C + Ge system (two neutral atoms in free space), energies in the center-of-mass system, collision at zero impact parameter, lowest state found by scalar-relativistic Hartree-Fock (remark: not checked against measurements) => minimum internuclear distance at a collision energy of 1000 eV 0.3663 Å, minimum internuclear distance at a collision energy of 3000 eV 0.2229 Å
Nb + Sn system (two neutral atoms in free space), energies in the center-of-mass system, collision at zero impact parameter, lowest state found by scalar-relativistic PBE0 (remark: not checked against measurements) => minimum internuclear distance at a collision energy of 1000 eV 0.700 Å, minimum internuclear distance at a collision energy of 3000 eV 0.4973 Å
Na + Pt system (two neutral atoms in free space), energies in the center-of-mass system, collision at zero impact parameter, lowest state found by scalar-relativistic r²SCAN (remark: not checked against measurements; lacks spin-orbit coupling, which matters here) => minimum internuclear distance at a collision energy of 1 eV 1.821 Å, minimum internuclear distance at a collision energy of 3 eV 1.696 Å, minimum internuclear distance at a collision energy of 10 eV 1.483 Å, minimum internuclear distance at a collision energy of 30 eV 1.257 Å, minimum internuclear distance at a collision energy of 100 eV 0.997 Å
Mo + W system (two neutral atoms in free space), energies in the center-of-mass system, collision at zero impact parameter, lowest state found by scalar-relativistic Hartree-Fock (remark: not checked against measurements) => minimum internuclear distance at a collision energy of 300 eV 0.941 Å, minimum internuclear distance at a collision energy of 1000 eV 0.711 Å, minimum internuclear distance at a collision energy of 3000 eV 0.523 Å
Xe + Hf system (two neutral atoms in free space), energies in the center-of-mass system, collision at zero impact parameter, lowest state found by scalar-relativistic Hartree-Fock (remark: not checked against measurements; lacks spin-orbit coupling, which matters here) => minimum internuclear distance at a collision energy of 1 eV 2.899 Å, minimum internuclear distance at a collision energy of 3 eV 2.417 Å, minimum internuclear distance at a collision energy of 10 eV 2.005 Å, minimum internuclear distance at a collision energy of 30 eV 1.660 Å, minimum internuclear distance at a collision energy of 100 eV 1.304 Å
Ar + Pb system (two neutral atoms in free space), energies in the center-of-mass system, collision at zero impact parameter, lowest state found by scalar-relativistic ωB97M-V (remark: not checked against measurements; lacks spin-orbit coupling, which matters here) => minimum internuclear distance at a collision energy of 1 eV 2.389 Å, minimum internuclear distance at a collision energy of 3 eV 2.114 Å, minimum internuclear distance at a collision energy of 10 eV 1.789 Å, minimum internuclear distance at a collision energy of 30 eV 1.486 Å, minimum internuclear distance at a collision energy of 100 eV 1.157 Å
Ge + Ta system (two neutral atoms in free space), energies in the center-of-mass system, collision at zero impact parameter, lowest state found by scalar-relativistic r²SCAN (remark: not checked against measurements) => minimum internuclear distance at a collision energy of 300 eV 0.887 Å, minimum internuclear distance at a collision energy of 1000 eV 0.662 Å, minimum internuclear distance at a collision energy of 3000 eV 0.4874 Å
Kr + Sn system (two neutral atoms in free space), energies in the center-of-mass system, collision at zero impact parameter, lowest state found by scalar-relativistic ωB97M-V (remark: not checked against measurements) => minimum internuclear distance at a collision energy of 1000 eV 0.681 Å, minimum internuclear distance at a collision energy of 3000 eV 0.4784 Å
Os + Pb system (two neutral atoms in free space), energies in the center-of-mass system, collision at zero impact parameter, lowest state found by scalar-relativistic CCSD(T) (remark: not checked against measurements; lacks spin-orbit coupling, which matters here) => minimum internuclear distance at a collision energy of 1 eV 2.041 Å, minimum internuclear distance at a collision energy of 3 eV 1.962 Å, minimum internuclear distance at a collision energy of 10 eV 1.800 Å, minimum internuclear distance at a collision energy of 30 eV 1.579 Å, minimum internuclear distance at a collision energy of 100 eV 1.299 Å
K + Ge system (two neutral atoms in free space), energies in the center-of-mass system, collision at zero impact parameter, lowest state found by scalar-relativistic PBE0 (remark: not checked against measurements) => minimum internuclear distance at a collision energy of 1000 eV 0.523 Å, minimum internuclear distance at a collision energy of 3000 eV 0.3512 Å
an isolated pair of neutral Si and Au atoms, lowest electronic state found, head-on collision, by centre-of-mass energy by scalar-relativistic ωB97M-V (remark: not checked against measurements) => minimum internuclear distance at a collision energy of 1 eV 1.731 Å, minimum internuclear distance at a collision energy of 3 eV 1.657 Å, minimum internuclear distance at a collision energy of 10 eV 1.503 Å, minimum internuclear distance at a collision energy of 30 eV 1.301 Å, minimum internuclear distance at a collision energy of 100 eV 1.050 Å, minimum internuclear distance at a collision energy of 300 eV 0.818 Å
Ti + Co system (two neutral atoms in free space), energies in the center-of-mass system, collision at zero impact parameter, lowest state found by scalar-relativistic PBE0 (remark: not checked against measurements) => minimum internuclear distance at a collision energy of 1 eV 1.470 Å, minimum internuclear distance at a collision energy of 3 eV 1.393 Å, minimum internuclear distance at a collision energy of 10 eV 1.260 Å, minimum internuclear distance at a collision energy of 30 eV 1.096 Å, minimum internuclear distance at a collision energy of 100 eV 0.884 Å, minimum internuclear distance at a collision energy of 300 eV 0.691 Å
an isolated pair of neutral He and Sc atoms, lowest electronic state found, head-on collision, by centre-of-mass energy by scalar-relativistic ωB97M-V (remark: not checked against measurements) => minimum internuclear distance at a collision energy of 1000 eV 0.2064 Å, minimum internuclear distance at a collision energy of 3000 eV 0.1055 Å
Cs + Ir system (two neutral atoms in free space), energies in the center-of-mass system, collision at zero impact parameter, lowest state found by scalar-relativistic r²SCAN (remark: not checked against measurements) => minimum internuclear distance at a collision energy of 300 eV 1.024 Å, minimum internuclear distance at a collision energy of 1000 eV 0.769 Å, minimum internuclear distance at a collision energy of 3000 eV 0.567 Å
Ti + Rb system (two neutral atoms in free space), energies in the center-of-mass system, collision at zero impact parameter, lowest state found by scalar-relativistic r²SCAN (remark: not checked against measurements) => minimum internuclear distance at a collision energy of 300 eV 0.812 Å, minimum internuclear distance at a collision energy of 1000 eV 0.560 Å, minimum internuclear distance at a collision energy of 3000 eV 0.3867 Å
Ga + Cs system (two neutral atoms in free space), energies in the center-of-mass system, collision at zero impact parameter, lowest state found by scalar-relativistic LDA (remark: not checked against measurements) => minimum internuclear distance at a collision energy of 1 eV 2.279 Å, minimum internuclear distance at a collision energy of 3 eV 2.073 Å, minimum internuclear distance at a collision energy of 10 eV 1.771 Å, minimum internuclear distance at a collision energy of 30 eV 1.473 Å, minimum internuclear distance at a collision energy of 100 eV 1.152 Å, minimum internuclear distance at a collision energy of 300 eV 0.898 Å
Cr + Re system (two neutral atoms in free space), energies in the center-of-mass system, collision at zero impact parameter, lowest state found by scalar-relativistic r²SCAN (remark: not checked against measurements) => minimum internuclear distance at a collision energy of 300 eV 0.840 Å, minimum internuclear distance at a collision energy of 1000 eV 0.633 Å, minimum internuclear distance at a collision energy of 3000 eV 0.4565 Å
Mg + Ni system (two neutral atoms in free space), energies in the center-of-mass system, collision at zero impact parameter, lowest state found by scalar-relativistic CCSD(T) (remark: not checked against measurements) => minimum internuclear distance at a collision energy of 1 eV 1.823 Å, minimum internuclear distance at a collision energy of 3 eV 1.620 Å, minimum internuclear distance at a collision energy of 10 eV 1.352 Å, minimum internuclear distance at a collision energy of 100 eV 0.869 Å, minimum internuclear distance at a collision energy of 300 eV 0.648 Å, minimum internuclear distance at a collision energy of 1000 eV 0.4344 Å
Sr + Cs system (two neutral atoms in free space), energies in the center-of-mass system, collision at zero impact parameter, lowest state found by scalar-relativistic PBE0 (remark: not checked against measurements) => minimum internuclear distance at a collision energy of 1 eV 3.088 Å, minimum internuclear distance at a collision energy of 3 eV 2.525 Å, minimum internuclear distance at a collision energy of 10 eV 2.051 Å, minimum internuclear distance at a collision energy of 30 eV 1.675 Å, minimum internuclear distance at a collision energy of 100 eV 1.295 Å, minimum internuclear distance at a collision energy of 300 eV 0.977 Å
C + V system (two neutral atoms in free space), energies in the center-of-mass system, collision at zero impact parameter, lowest state found by scalar-relativistic CCSD(T) (remark: not checked against measurements) => minimum internuclear distance at a collision energy of 1000 eV 0.3285 Å, minimum internuclear distance at a collision energy of 3000 eV 0.201 Å
Co + Zn system (two neutral atoms in free space), energies in the center-of-mass system, collision at zero impact parameter, lowest state found by scalar-relativistic MP2 (remark: not checked against measurements) => minimum internuclear distance at a collision energy of 1 eV 1.890 Å, minimum internuclear distance at a collision energy of 3 eV 1.721 Å, minimum internuclear distance at a collision energy of 10 eV 1.482 Å, minimum internuclear distance at a collision energy of 100 eV 0.975 Å, minimum internuclear distance at a collision energy of 300 eV 0.754 Å
Ni + W system (two neutral atoms in free space), energies in the center-of-mass system, collision at zero impact parameter, lowest state found by scalar-relativistic r²SCAN (remark: not checked against measurements; lacks spin-orbit coupling, which matters here) => minimum internuclear distance at a collision energy of 1 eV 1.706 Å, minimum internuclear distance at a collision energy of 3 eV 1.627 Å, minimum internuclear distance at a collision energy of 10 eV 1.472 Å, minimum internuclear distance at a collision energy of 30 eV 1.284 Å, minimum internuclear distance at a collision energy of 100 eV 1.057 Å
Fe + Pb system (two neutral atoms in free space), energies in the center-of-mass system, collision at zero impact parameter, lowest state found by scalar-relativistic MP2 (remark: not checked against measurements) => minimum internuclear distance at a collision energy of 300 eV 0.897 Å
C + Nb system (two neutral atoms in free space), energies in the center-of-mass system, collision at zero impact parameter, lowest state found by scalar-relativistic r²SCAN (remark: not checked against measurements) => minimum internuclear distance at a collision energy of 1000 eV 0.3987 Å, minimum internuclear distance at a collision energy of 3000 eV 0.254 Å